Simulation summary

gaseous BCl(OH2)⁻, doublet, anion of: aquachloroboron / ωB97X-D3(BJ) (remark: the ion is at best metastable) / boron–chlorine distance: 1.855 Å / boron–oxygen distance: 3.107 Å / Cl–B–O interatomic angle: 142 degrees
the reactant complex of the gas-phase protolysis BCl3 + N2H4 → BCl2NHNH2 + HCl, singlet / ωB97X-D3(BJ) / distance between the B and Cl atoms whose bond is broken in the reaction: 1.83 Å / B-Cl Mayer bond order (bond broken by the reaction): 1.15 / distance between the H and N atoms whose bond is broken in the reaction: 1.02 Å / H-N Mayer bond order (bond broken by the reaction): 0.97 / B-N bond distance (bond that forms during the reaction): 1.61 Å / B-N MBO (bond formed on reaction): 0.89
transition state for the gas-phase abstraction reaction BCl3 + SiCl3 → BCl2 + SiCl4, on the doublet potential energy surface / ωB97X-D3(BJ) / breaking boron–chlorine bond distance: 2.35 Å / Mayer bond index of the breaking B···Cl bond: 0.37 / distance between the Si and Cl atoms of the bond being made: 2.10 Å / MBO of the forming Si–Cl bond: 0.99
intermediate in the gas-phase exchange of ligands between BCl3 and AlH3 to give BHCl2 and AlH2Cl, spin singlet, original and newly formed bonds coexisting / ωB97X-D3(BJ) / distance between the B and Cl atoms whose bond is broken in the reaction: 2.02 Å / B-Cl Mayer bond order (bond broken by the reaction): 0.67 / distance between the Al and H atoms whose bond is broken in the reaction: 1.79 Å / Al-H Mayer bond order (bond broken by the reaction): 0.35 / B-H bond distance (bond that forms during the reaction): 1.27 Å / B-H MBO (bond formed on reaction): 0.60
the gas-phase ligand exchange BCl3 + SiH2I2 → BCl2I + SiH2ClI / ωB97X-D3(BJ) / B–Cl interatomic distance for the bond that reacts in the first reactant: 1.74 Å / MBO of the reacting B–Cl bond in reactant 1: 1.33 / B partial charge in the first reactant (Hirshfeld scheme): 0.16 e / r(Si-I) for the reacting bond of reactant 2: 2.41 Å / Mayer bond index for the Si-I bond that reacts in the second reactant: 1.18 / Hirshfeld charge at the Si center of the second reactant: 0.24 e
gaseous BCl(OtBu), name: (tert-butoxo)chloroboron / ωB97X-D3(BJ) / boron–chlorine distance: 1.756 Å / boron–oxygen distance: 1.325 Å / Cl–B–O interatomic angle: 122 degrees
the gas-phase ligand exchange BCl3 + SiH3N(CH3)2 → BCl2N(CH3)2 + SiH3Cl / ωB97X-D3(BJ) / B–Cl interatomic distance for the bond that reacts in the first reactant: 1.74 Å / MBO of the reacting B–Cl bond in reactant 1: 1.33 / B partial charge in the first reactant (Hirshfeld scheme): 0.16 e / r(Si-N) for the reacting bond of reactant 2: 1.72 Å / Mayer bond index for the Si-N bond that reacts in the second reactant: 1.11 / Hirshfeld charge at the Si center of the second reactant: 0.34 e
BCl3 + Al(CH3)3 → BCl2CH3 + Al(CH3)2Cl ligand-exchange transition state in the gas phase, singlet pathway / ωB97X-D3(BJ) / breaking boron–chlorine bond distance: 1.81 Å / Mayer bond index of the breaking B···Cl bond: 1.05 / breaking aluminum–carbon bond distance: 2.00 Å / Mayer bond index of the breaking Al···C bond: 0.88 / distance between the B and C atoms of the bond being made: 2.50 Å / MBO of the forming B–C bond: 0.22
gaseous BCl2I⁺, doublet, cation of: dichloroiodoborane / ωB97X-D3(BJ) / B–Cl distance (center to ligand): 1.689 Å / boron–iodine distance: 2.218 Å / θ(Cl–B–Cl): 132 degrees / Cl–B–I interatomic angle: 114 degrees
gaseous BCl2⁻, singlet, anion of: boron dichloride / ωB97X-D3(BJ) / B–Cl distance (center to ligand): 1.898 Å / θ(Cl–B–Cl): 103 degrees
gaseous BClI⁺, singlet, cation of: chloroiodoboron / ωB97X-D3(BJ) / boron–chlorine distance: 1.617 Å / boron–iodine distance: 1.959 Å / Cl–B–I interatomic angle: 180 degrees
gaseous BClI⁻, singlet, anion of: chloroiodoboron / ωB97X-D3(BJ) / boron–chlorine distance: 1.852 Å / boron–iodine distance: 2.429 Å / Cl–B–I interatomic angle: 102 degrees
intermediate in the gas-phase exchange of ligands between MoOCl3 and BH3 to give MoH(O)Cl2 and BH2Cl, doublet, with both the old and the new bonds / ωB97X-D3(BJ) / B-Cl bond distance (bond that forms during the reaction): 1.93 Å / B-Cl MBO (bond formed on reaction): 0.74
intermediate (INT) between the reactants MoOCl4 + BCl3 and the addition product Mo(BCl2O)Cl5 in the gas phase, spin singlet, original and newly formed bonds coexisting / ωB97X-D3(BJ) / distance between the B and Cl atoms whose bond is broken in the reaction: 1.95 Å / B-Cl Mayer bond order (bond broken by the reaction): 0.77 / Mo-Cl bond distance (bond that forms during the reaction): 2.59 Å / Mo-Cl MBO (bond formed on reaction): 0.62 / B-O bond distance (bond that forms during the reaction): 1.52 Å / B-O MBO (bond formed on reaction): 0.76
gaseous BCl2(Me-amd)⁺, doublet, cation of: dichloro(N,N'-dimethylacetamidinato)borane / ωB97X-D3(BJ) / B–Cl distance (center to ligand): 1.771 Å / B–N distance (center to ligand): 1.625 Å / θ(Cl–B–Cl): 120 degrees / Cl–B–N interatomic angle: 113 degrees / θ(N–B–N): 77 degrees
gaseous BCl3(PH3) / PBE0-D3(BJ) / interatomic distance between the central boron atom and the chlorine atom of the ligand: 1.824 Å / interatomic distance between the central boron atom and the phosphorus atom of the ligand: 1.991 Å / intrinsic atomic orbital charge on the central B: -0.06 e / q(B) of the central atom from Bader analysis: 1.87 e
gaseous BCl2(OtBu)⁺, doublet, cation of: (tert-butoxy)dichloroborane / ωB97X-D3(BJ) / B–Cl distance (center to ligand): 1.710 Å / boron–oxygen distance: 1.424 Å / θ(Cl–B–Cl): 126 degrees / narrowest Cl–B–O angle: 116 degrees / widest Cl–B–O angle: 118 degrees
gaseous BCl3(NHMe2) / PBE0-D3(BJ) / interatomic distance between the central boron atom and the chlorine atom of the ligand: 1.827 Å / interatomic distance between the central boron atom and the nitrogen atom of the ligand: 1.625 Å / intrinsic atomic orbital charge on the central B: 0.13 e / q(B) of the central atom from Bader analysis: 2.05 e
gaseous BCl2(NHMe), name: dichloro(methylamino)borane / ωB97X-D3(BJ) / B–Cl distance (center to ligand): 1.766 Å / boron–nitrogen distance: 1.385 Å / θ(Cl–B–Cl): 119 degrees / narrowest Cl–B–N angle: 119 degrees / widest Cl–B–N angle: 122 degrees
gaseous BCl(OiPr)2 / PBE0-D3(BJ) / interatomic distance between the central boron atom and the chlorine atom of the ligand: 1.780 Å / interatomic distance between the central boron atom and the oxygen atom of the ligand: 1.345 Å / intrinsic atomic orbital charge on the central B: 0.51 e / q(B) of the central atom from Bader analysis: 2.29 e
gaseous BCl2(NHtBu) / PBE0-D3(BJ) / interatomic distance between the central boron atom and the chlorine atom of the ligand: 1.772 Å / interatomic distance between the central boron atom and the nitrogen atom of the ligand: 1.384 Å / intrinsic atomic orbital charge on the central B: 0.23 e / q(B) of the central atom from Bader analysis: 2.13 e
gaseous BCl2(Me-amd), name: dichloro(N,N'-dimethylacetamidinato)borane / ωB97X-D3(BJ) / B–Cl distance (center to ligand): 1.820 Å / B–N distance (center to ligand): 1.576 Å / θ(Cl–B–Cl): 114 degrees / narrowest Cl–B–N angle: 113 degrees / widest Cl–B–N angle: 115 degrees / θ(N–B–N): 82 degrees
the transition state of the gas-phase ligand exchange SiH2Cl2 + BH3 → SiH3Cl + BH2Cl, singlet path / ωB97X-D3(BJ) / distance between the B and Cl atoms of the bond being made: 1.94 Å / MBO of the forming B–Cl bond: 0.76
gaseous BCl2(NH2), name: aminodichloroborane / ωB97X-D3(BJ) / B–Cl distance (center to ligand): 1.764 Å / boron–nitrogen distance: 1.388 Å / θ(Cl–B–Cl): 119 degrees / Cl–B–N interatomic angle: 120 degrees
addition MoO2Cl2(g) + BCl3(g) → MoO(BCl2O)Cl3(g) / ωB97X-D3(BJ) / separation in the product of the boron and chlorine atoms whose bond was cleaved: 3.40 Å / MBO of the broken B–Cl bond in the product: 0.00 / Mo-Cl distance in the product (new bond): 2.28 Å / Mayer's bond order for the new molybdenum-chlorine bond in the reaction product: 1.11 / B-O distance in the product (new bond): 1.35 Å / Mayer's bond order for the new boron-oxygen bond in the reaction product: 1.28
gaseous BCl2(NHiPr) / PBE0-D3(BJ) / interatomic distance between the central boron atom and the chlorine atom of the ligand: 1.764 Å / interatomic distance between the central boron atom and the nitrogen atom of the ligand: 1.382 Å / intrinsic atomic orbital charge on the central B: 0.23 e / q(B) of the central atom from Bader analysis: 2.13 e
gaseous BCl2(NiPr2) / PBE0-D3(BJ) / interatomic distance between the central boron atom and the chlorine atom of the ligand: 1.777 Å / interatomic distance between the central boron atom and the nitrogen atom of the ligand: 1.388 Å / intrinsic atomic orbital charge on the central B: 0.20 e / q(B) of the central atom from Bader analysis: 2.11 e
an intermediate of the gas-phase ligand exchange ZnCl2 + BH3 → ZnHCl + BH2Cl, singlet, with both the old and the new bonds / ωB97X-D3(BJ) / B-Cl bond distance (bond that forms during the reaction): 2.01 Å / B-Cl MBO (bond formed on reaction): 0.62
gaseous BCl2(OMe)⁺, doublet, cation of: dichloro(methoxy)borane / ωB97X-D3(BJ) / B–Cl distance (center to ligand): 1.784 Å / boron–oxygen distance: 1.280 Å / θ(Cl–B–Cl): 94 degrees / narrowest Cl–B–O angle: 130 degrees / widest Cl–B–O angle: 136 degrees
gaseous BCl2I / PBE0-D3(BJ) / interatomic distance between the central boron atom and the chlorine atom of the ligand: 1.735 Å / interatomic distance between the central boron atom and the iodine atom of the ligand: 2.118 Å / intrinsic atomic orbital charge on the central B: -0.01 e / q(B) of the central atom from Bader analysis: 1.61 e
gaseous BCl2(SMe), name: dichloro(methanethiolato)borane / ωB97X-D3(BJ) / B–Cl distance (center to ligand): 1.751 Å / boron–sulfur distance: 1.774 Å / θ(Cl–B–Cl): 119 degrees / narrowest Cl–B–S angle: 118 degrees / widest Cl–B–S angle: 123 degrees
gaseous BCl2(NSi2H6), name: dichloro(disilylamino)borane / ωB97X-D3(BJ) / B–Cl distance (center to ligand): 1.766 Å / boron–nitrogen distance: 1.402 Å / θ(Cl–B–Cl): 117 degrees / Cl–B–N interatomic angle: 121 degrees